Relaxed structures from a DFT study of Sn on Ga's site at the As core of the 90° Shockley partial in GaAs (F-43m)

They can include metastable forms and reference structures, such as a clean host or a free molecule. Learned potentials proposed many of the starting structures, and made any amorphous part.

The defect in the dipole's cell (As288Ga287Sn, net moment 1 μB), relaxed in r2SCAN:
576
Lattice="19.6274 -19.6999 0.0151 21.968 19.6999 -0.0305 0 0 16.0337" pbc="T T T"
As 20.438 -16.829 0.018
Ga 22.729 -16 0.016
As 15.689 -13.527 0.012
As 22.625 -13.544 0.01
Ga 18.015 -12.705 0.016
As 10.979 -10.236 0.022
As 17.973 -10.246 0.011
Ga 20.294 -9.433 0.007
As 20.323 -6.975 0.005
Ga 22.64 -6.154 -0.001
Ga 29.483 -6.231 0.01
Ga 8.594 -6.112 0.02
Ga 15.705 -6.135 0.001
As 29.514 -3.789 -0.007
As 36.205 -3.76 0.011
As 8.505 -3.657 0.021
As 22.758 -3.694 -0.006
Ga 3.812 -2.867 0.02
Ga 18.19 -2.866 -0.002
As 18.533 -0.422 -0.003
Ga 1.119 0.412 0.03
As 21.14 2.872 -0.008
Ga 30.549 3.633 0.019
Ga 23.47 3.708 -0.013
Ga 37.806 3.72 -0.006
Ga 16.642 3.754 -0.003
As 30.591 6.114 0.022
As 16.711 6.189 0.002
As 23.581 6.162 -0.006
Ga 19.002 6.996 -0.005
Ga 25.908 6.978 -0.003
As 19.021 9.443 0.001
As 25.945 9.438 -0.002
Ga 14.428 10.214 0.021
Ga 21.318 10.266 -0.007
Ga 28.269 10.264 0.009
As 21.28 12.719 -0.008
As 28.246 12.727 -0.003
Ga 16.673 13.495 -0.001
Ga 23.582 13.543 -0.009
As 23.476 15.997 -0.015
Ga 18.84 16.795 -0.01
As 3.458 -0.416 0.084
Ga 7.914 0.397 0.061
As 14.397 12.652 0.06
Ga 31.8 -3.019 0.161
Ga 13.889 0.62 0.268
As 32.285 -0.663 0.56
Ga 11.646 0.61 1.304
Ga 12.179 -6.046 1.946
As 12.242 -3.566 1.854
As 28.718 -0.494 1.943
As 34.678 -0.506 1.912
Ga 24.324 0.422 1.925
As 10.973 2.931 1.896
Ga 8.708 7.01 1.944
As 16.994 -16.828 2.025
Ga 19.299 -15.988 2.025
As 19.176 -13.535 2.019
As 26.05 -13.507 1.989
Ga 14.522 -12.718 2.025
Ga 21.483 -12.717 2.013
As 21.44 -10.262 2.009
As 28.309 -10.259 1.985
As 14.473 -10.243 2.014
Ga 30.619 -9.504 1.996
Ga 9.811 -9.381 2.033
Ga 16.813 -9.422 2.018
Ga 23.741 -9.438 2.006
As 30.609 -7.078 1.999
As 16.843 -6.957 2.02
As 23.761 -6.987 2.003
As 9.828 -6.892 2.02
Ga 26.065 -6.185 1.996
Ga 19.181 -6.148 2.011
As 5.027 -3.669 2.032
As 19.304 -3.689 2.014
As 26.146 -3.73 1.993
Ga 28.447 -2.954 1.997
Ga 21.641 -2.857 1.997
Ga 35.1 -2.918 2.026
Ga 14.685 -2.806 1.978
As 21.968 -0.409 1.979
Ga 17.499 0.413 2.027
Ga 39.293 0.412 1.991
As 4.243 2.87 2.005
As 17.716 2.871 2
As 24.633 2.871 1.981
Sn 34.143 3.528 2.023
Ga 20.018 3.702 1.999
Ga 27.002 3.669 1.99
Ga 6.497 3.752 1.963
Ga 13.214 3.821 1.967
As 27.084 6.139 1.996
As 13.272 6.239 1.998
As 20.127 6.157 1.999
As 34.105 6.186 2.006
Ga 15.575 6.989 2.006
Ga 22.433 6.989 1.999
Ga 29.427 6.95 2.038
As 15.58 9.424 2.019
As 22.471 9.446 2
As 29.46 9.435 2.015
Ga 17.867 10.25 2.004
Ga 24.784 10.274 2.001
As 17.827 12.697 2.004
As 24.76 12.733 1.998
Ga 20.115 13.523 1.998
Ga 27.078 13.571 2.004
As 20.007 15.974 1.99
Ga 22.286 16.812 1.987
As 21.979 19.271 1.993
Ga 32.888 -6.265 2.1
Ga 7.347 -2.79 2.068
As 15.211 -0.398 2.058
Ga 4.657 0.422 2.072
As 31.562 2.721 2.111
As 32.856 -3.833 2.186
As 7.039 -0.338 2.206
Ga 30.992 0.292 2.362
As 11.757 -0.36 3.632
Ga 11.193 -2.748 3.915
Ga 35.855 0.347 3.905
Ga 27.623 0.392 3.911
Ga 9.862 3.801 3.925
As 9.85 6.232 3.94
As 20.446 -16.826 4.03
Ga 22.739 -15.997 4.028
As 15.696 -13.529 4.031
As 22.624 -13.546 4.018
Ga 18.021 -12.707 4.023
Ga 24.915 -12.724 4.008
As 17.978 -10.251 4.018
As 24.867 -10.278 4.007
As 10.978 -10.244 4.035
Ga 27.163 -9.481 3.994
Ga 13.308 -9.379 4.015
Ga 20.298 -9.437 4.013
As 20.327 -6.981 4.01
As 27.157 -7.048 3.999
As 13.324 -6.893 3.986
Ga 29.466 -6.335 4
Ga 22.639 -6.155 4.005
Ga 15.682 -6.104 4.023
Ga 8.671 -5.996 4.031
As 29.46 -3.921 3.985
As 36.237 -3.75 4.022
As 22.752 -3.7 4
As 15.777 -3.64 4.03
As 8.701 -3.491 4.035
Ga 3.787 -2.878 4.025
Ga 25.065 -2.881 3.995
Ga 18.159 -2.846 4.015
As 3.455 -0.422 4.025
As 25.326 -0.427 3.974
As 38.208 -0.438 3.994
Ga 1.14 0.418 4.009
Ga 14.055 0.397 4.045
Ga 20.866 0.422 4.016
As 28.129 2.821 4.022
As 14.287 2.87 3.954
As 21.152 2.874 3.998
As 7.578 2.997 3.992
Ga 16.58 3.686 3.998
Ga 23.483 3.704 3.99
Ga 37.816 3.721 4.002
As 16.681 6.141 4.007
As 23.594 6.166 3.996
Ga 12.14 7.019 3.999
Ga 18.979 6.966 4.002
Ga 25.922 6.991 3.998
As 12.131 9.445 4.004
As 19.009 9.419 4.003
As 25.968 9.46 4
Ga 14.438 10.207 4.028
Ga 21.306 10.252 4.004
Ga 28.297 10.306 4.011
As 21.271 12.706 4.003
As 28.306 12.788 4.002
Ga 16.687 13.501 4.015
Ga 23.571 13.532 4
As 23.458 15.986 3.995
Ga 18.869 16.805 4
As 18.519 -0.404 4.071
As 35.511 2.807 4.135
As 30.588 6.095 4.069
Ga 32.918 6.971 4.051
As 14.42 12.638 4.061
Ga 31.678 -3.052 4.2
Ga 30.54 3.608 4.157
Ga 8.076 0.609 4.292
As 31.167 -0.648 4.716
Ga 10.314 0.6 5.329
As 28.866 -0.624 5.748
As 34.824 -0.477 5.936
As 10.944 2.923 5.906
As 16.987 -16.825 6.048
Ga 19.294 -15.992 6.039
As 19.173 -13.537 6.032
As 26.048 -13.505 6.026
Ga 14.517 -12.692 6.033
Ga 21.48 -12.72 6.025
As 21.436 -10.265 6.02
As 28.311 -10.261 5.998
As 14.488 -10.228 6.013
Ga 30.612 -9.482 6.024
Ga 9.811 -9.38 6.04
Ga 16.822 -9.418 6.02
Ga 23.738 -9.443 6.009
As 30.605 -7.053 6.028
As 16.854 -6.961 6.012
As 23.756 -6.993 6.01
As 9.826 -6.893 6.034
Ga 26.062 -6.204 6.005
Ga 19.188 -6.15 6.013
Ga 12.175 -6.047 6.011
As 26.129 -3.757 6.002
As 5.001 -3.698 6.021
As 19.311 -3.695 6.007
As 12.229 -3.562 6.007
Ga 28.43 -3.027 5.969
Ga 21.645 -2.864 6.006
Ga 35.09 -2.942 6.019
Ga 7.307 -2.81 6.019
As 21.972 -0.416 6.014
Ga 24.285 0.438 5.993
Ga 39.33 0.42 5.988
As 4.239 2.876 6.021
As 17.695 2.867 6.007
As 24.611 2.883 6.004
Ga 13.234 3.714 5.968
Ga 20.011 3.691 6
Ga 26.964 3.702 6
Ga 6.503 3.755 6.022
As 20.121 6.15 6.005
As 13.259 6.163 5.987
As 27.072 6.162 6.01
As 34.159 6.165 6.027
Ga 8.713 7.001 5.961
Ga 15.555 6.964 6.011
Ga 22.431 6.978 6.001
Ga 29.414 6.977 6.049
As 15.574 9.406 6.029
As 22.467 9.435 6.006
As 29.454 9.454 6.022
Ga 17.867 10.228 6.008
Ga 24.781 10.259 6.005
As 17.837 12.674 6.007
As 24.751 12.717 6.003
Ga 20.119 13.524 6.01
Ga 27.065 13.549 6.001
As 20.018 15.978 6.007
Ga 22.299 16.82 6.006
As 22.033 19.284 6.005
Ga 32.901 -6.285 6.079
As 32.872 -3.852 6.145
Ga 14.64 -2.777 6.056
As 6.756 -0.401 6.099
Ga 4.477 0.413 6.065
Ga 17.322 0.422 6.068
As 31.912 2.812 6.14
Ga 34.227 3.707 6.09
As 14.93 -0.329 6.196
Ga 32.58 0.422 6.405
As 10.203 -0.387 7.637
Ga 10.816 -2.772 7.915
As 25.492 -0.421 7.926
Ga 27.882 0.415 7.872
Ga 35.935 0.375 7.911
Ga 9.877 3.77 7.926
As 20.446 -16.826 8.046
Ga 22.735 -15.995 8.037
As 15.685 -13.528 8.038
As 22.631 -13.538 8.029
Ga 18.009 -12.706 8.035
Ga 24.913 -12.679 8.018
As 10.979 -10.243 8.044
As 17.973 -10.247 8.029
As 24.882 -10.236 8.015
Ga 13.314 -9.409 8.021
Ga 20.294 -9.432 8.024
Ga 27.186 -9.439 8.002
As 20.324 -6.974 8.022
As 27.202 -6.991 8.01
As 13.354 -6.938 7.994
Ga 22.642 -6.152 8.016
Ga 29.507 -6.204 8.025
Ga 8.593 -6.11 8.039
Ga 15.703 -6.136 8.019
As 36.23 -3.794 8.01
As 8.504 -3.655 8.039
As 15.829 -3.681 8.012
As 22.76 -3.692 8.011
As 29.563 -3.747 8.013
Ga 3.816 -2.868 8.042
Ga 18.187 -2.865 8.015
Ga 25.08 -2.865 7.999
As 18.528 -0.422 8.015
As 38.239 -0.436 7.992
Ga 20.846 0.425 7.998
As 35.454 2.822 8.045
As 7.634 2.878 8.002
As 21.137 2.874 8.009
As 28.18 2.855 7.971
As 14.361 3.001 8.005
Ga 23.466 3.71 8.006
Ga 37.765 3.715 8.022
Ga 16.641 3.754 8.012
As 30.6 6.107 8.041
As 9.844 6.203 7.96
As 16.71 6.189 8.016
As 23.579 6.165 8.011
Ga 12.141 6.979 7.988
Ga 19.002 6.996 8.011
Ga 25.907 6.979 8.017
Ga 32.933 6.97 8.028
As 12.135 9.409 7.997
As 19.021 9.442 8.017
As 25.945 9.439 8.015
Ga 14.43 10.206 8.034
Ga 21.319 10.264 8.012
Ga 28.268 10.266 8.027
As 21.282 12.717 8.014
As 28.246 12.729 8.014
Ga 16.689 13.466 8.008
Ga 23.584 13.542 8.011
As 23.48 15.996 8.01
Ga 18.853 16.797 8.007
As 3.473 -0.416 8.114
Ga 1.142 0.416 8.072
Ga 7.914 0.398 8.079
Ga 30.583 3.619 8.089
As 14.405 12.644 8.073
Ga 31.875 -3.02 8.204
Ga 13.889 0.62 8.285
As 32.436 -0.629 8.7
Ga 11.646 0.61 9.32
As 34.711 -0.614 9.783
As 12.241 -3.565 9.871
As 28.77 -0.475 9.934
Ga 24.321 0.426 9.94
As 10.973 2.93 9.912
As 16.988 -16.818 10.043
Ga 19.293 -15.985 10.045
As 19.175 -13.533 10.036
As 26.05 -13.507 10.006
Ga 14.471 -12.739 10.04
Ga 21.482 -12.714 10.03
As 14.467 -10.258 10.03
As 21.442 -10.26 10.025
As 28.308 -10.261 10.002
Ga 30.617 -9.512 10.012
Ga 9.813 -9.38 10.05
Ga 16.804 -9.429 10.034
Ga 23.744 -9.434 10.022
As 30.605 -7.085 10.015
As 16.84 -6.962 10.037
As 23.768 -6.982 10.018
As 9.828 -6.891 10.037
Ga 19.177 -6.15 10.027
Ga 26.073 -6.176 10.01
Ga 12.178 -6.045 9.963
As 19.303 -3.69 10.03
As 26.162 -3.719 10.003
Ga 35.104 -3.034 10.027
Ga 21.639 -2.857 10.012
Ga 28.466 -2.936 10.01
Ga 14.684 -2.806 9.996
As 21.966 -0.409 9.995
Ga 17.498 0.415 10.046
Ga 39.275 0.425 10.015
As 4.248 2.87 10.025
As 17.715 2.872 10.017
As 24.633 2.873 9.996
Ga 34.147 3.573 10.029
Ga 20.015 3.703 10.017
Ga 27.004 3.669 10.005
Ga 6.5 3.753 9.981
Ga 13.214 3.82 9.983
As 27.085 6.139 10.012
As 34.101 6.076 10.016
As 13.272 6.237 10.014
As 20.125 6.159 10.017
Ga 8.708 7.009 9.96
Ga 15.575 6.986 10.022
Ga 22.432 6.989 10.017
Ga 29.43 6.951 10.049
As 15.581 9.42 10.036
As 22.47 9.446 10.019
As 29.461 9.437 10.029
Ga 17.869 10.244 10.024
Ga 24.784 10.273 10.019
As 17.829 12.69 10.027
As 24.761 12.732 10.018
Ga 20.114 13.523 10.018
Ga 27.079 13.571 10.023
As 20.004 15.977 10.014
Ga 22.285 16.814 10.009
As 21.964 19.272 10.019
Ga 32.89 -6.309 10.119
As 5.029 -3.67 10.053
Ga 7.349 -2.79 10.087
As 15.21 -0.397 10.076
Ga 4.666 0.423 10.098
As 31.701 2.768 10.134
As 32.854 -3.879 10.228
As 7.045 -0.337 10.228
Ga 31.02 0.384 10.408
As 11.758 -0.36 11.65
Ga 11.194 -2.747 11.932
Ga 27.643 0.394 11.905
Ga 35.684 0.398 11.947
Ga 9.863 3.799 11.942
As 20.448 -16.827 12.043
Ga 22.74 -15.996 12.044
As 15.679 -13.542 12.037
As 22.622 -13.546 12.034
Ga 18.004 -12.717 12.036
Ga 24.914 -12.724 12.025
As 10.98 -10.255 12.045
As 17.973 -10.258 12.032
As 24.866 -10.278 12.023
Ga 27.161 -9.482 12.011
Ga 13.305 -9.381 12.024
Ga 20.293 -9.44 12.028
As 20.326 -6.983 12.025
As 27.155 -7.049 12.015
As 13.324 -6.894 12.002
Ga 29.464 -6.34 12.018
Ga 22.639 -6.155 12.019
Ga 15.681 -6.105 12.038
Ga 8.672 -5.996 12.047
As 29.453 -3.925 11.998
As 22.753 -3.699 12.012
As 15.777 -3.64 12.046
Ga 3.786 -2.878 12.043
Ga 25.067 -2.878 12.002
Ga 18.159 -2.846 12.031
As 3.449 -0.423 12.043
As 25.34 -0.424 11.979
As 38.074 -0.432 11.957
Ga 1.131 0.416 12.028
Ga 20.867 0.422 12.033
As 28.142 2.824 12.029
As 14.286 2.871 11.972
As 21.151 2.874 12.015
As 35.417 2.851 12.009
As 7.58 2.996 12.01
Ga 16.58 3.687 12.016
Ga 23.481 3.704 12.004
Ga 37.755 3.7 12.003
As 16.681 6.141 12.025
As 9.849 6.23 11.957
As 23.594 6.165 12.013
Ga 12.139 7.015 12.016
Ga 18.978 6.967 12.021
Ga 25.922 6.99 12.013
Ga 32.934 6.954 12.021
As 12.129 9.44 12.02
As 19.007 9.42 12.026
As 25.968 9.459 12.017
Ga 14.438 10.193 12.048
Ga 21.305 10.252 12.023
Ga 28.297 10.306 12.024
As 21.269 12.707 12.022
As 28.307 12.788 12.019
Ga 16.682 13.487 12.038
Ga 23.57 13.532 12.019
As 23.457 15.986 12.014
Ga 18.843 16.813 12.01
As 36.224 -3.762 12.059
As 8.703 -3.491 12.053
As 18.52 -0.404 12.089
Ga 14.055 0.398 12.063
Ga 30.557 3.62 12.12
As 30.591 6.105 12.078
As 14.419 12.62 12.086
Ga 31.667 -3.055 12.225
Ga 8.08 0.609 12.312
As 31.139 -0.646 12.697
Ga 10.316 0.601 13.348
As 28.853 -0.637 13.756
As 10.946 2.923 13.924
As 16.972 -16.829 14.035
Ga 19.286 -15.998 14.044
As 19.165 -13.542 14.043
As 26.046 -13.508 14.043
Ga 14.512 -12.696 14.037
Ga 21.475 -12.724 14.04
As 21.431 -10.269 14.035
As 28.307 -10.266 14.014
As 14.487 -10.23 14.025
Ga 30.609 -9.489 14.04
Ga 9.812 -9.382 14.044
Ga 16.82 -9.42 14.034
Ga 23.733 -9.447 14.025
As 30.596 -7.063 14.046
As 16.854 -6.962 14.027
As 23.75 -6.997 14.025
As 9.828 -6.895 14.048
Ga 19.188 -6.151 14.028
Ga 26.055 -6.209 14.02
Ga 12.175 -6.047 14.026
As 26.114 -3.762 14.013
As 5.003 -3.7 14.037
As 19.314 -3.696 14.022
As 12.23 -3.562 14.024
Ga 28.414 -3.041 13.984
Ga 21.649 -2.864 14.02
Ga 35.054 -2.935 14.046
Ga 7.308 -2.81 14.035
As 34.738 -0.475 13.989
As 21.981 -0.417 14.027
Ga 24.297 0.434 14.003
Ga 39.246 0.409 13.974
As 4.239 2.874 14.036
As 17.695 2.867 14.025
As 24.612 2.88 14.016
Ga 13.235 3.715 13.986
Ga 20.011 3.69 14.017
Ga 26.964 3.697 14.002
Ga 34.21 3.699 14.013
Ga 6.503 3.753 14.038
As 20.122 6.149 14.023
As 13.259 6.164 14.005
As 27.073 6.159 14.024
As 34.155 6.16 14.024
Ga 8.711 6.997 13.977
Ga 15.555 6.963 14.031
Ga 22.432 6.977 14.018
As 22.468 9.434 14.023
As 29.454 9.456 14.037
Ga 17.863 10.233 14.03
Ga 24.781 10.258 14.021
As 17.829 12.681 14.036
As 24.751 12.716 14.019
Ga 20.111 13.53 14.023
Ga 27.066 13.547 14.017
As 20.003 15.986 14.017
Ga 22.286 16.823 14.016
As 21.977 19.284 13.997
Ga 32.891 -6.294 14.096
Ga 14.641 -2.777 14.073
As 6.757 -0.402 14.114
Ga 4.477 0.412 14.078
Ga 17.324 0.422 14.086
As 31.891 2.827 14.129
Ga 29.412 6.981 14.051
As 15.573 9.404 14.051
As 32.846 -3.867 14.165
As 14.931 -0.328 14.213
Ga 32.46 0.426 14.421
As 10.203 -0.387 15.655
Ga 10.816 -2.773 15.932
As 25.494 -0.425 15.943
Ga 27.889 0.401 15.888
As 35.51 2.779 15.932
Ga 9.877 3.771 15.943
Ga 24.907 -12.686 16.034
As 24.873 -10.245 16.032
Ga 27.176 -9.452 16.018
Ga 13.318 -9.408 16.031
As 27.182 -7.01 16.027
As 13.355 -6.938 16.009
As 15.831 -3.681 16.028
Ga 25.077 -2.869 16.017
As 38.219 -0.443 16.009
Ga 35.889 0.297 16.003
Ga 20.852 0.423 16.012
As 28.164 2.848 15.984
As 7.634 2.878 16.019
As 14.362 3.001 16.023
As 9.844 6.204 15.977
Ga 12.141 6.981 16.006
Ga 32.918 6.982 16.002
As 12.134 9.411 16.015
